| Crystal | Space group | Theory | Remark | E_form [eV/atom] | measured |
|---|---|---|---|---|---|
| Cs2SrZnBr6 | I4/m | GGA-PBE | - | -1.69 | - |
| monoclinic VTiHf2O8 | #8 | GGA-PBE | doubtful: it includes the strain energy of another functional's geometry | -3.10 | - |
| Mg2HfSiO6 | R3 | GGA-PBE | - | -2.87 | - |
| CrNbHfN3 | P3m1 | GGA-PBEsol | not the ground state | -1.24 | - |
| monoclinic MgSiO3 | #12 | MACE-MPA-0 (machine-learned potential) | - | -2.92 | MgSiO3 (enstatite, Pbca): formation enthalpy -1550 kJ/mol, or -3.2129 eV/atom (298 K) |
| orthorhombic Ni2AgBaF7 | #74 | PBE+U | - | -2.63 | - |
| tetragonal Na3HI2 | #123 | r2SCAN+D3(BJ) | doubtful: it includes the strain energy of another functional's geometry | -1.09 | - |
| tetragonal FeBaCO2 | #123 | rev-vdW-DF2 | - | -0.90 | - |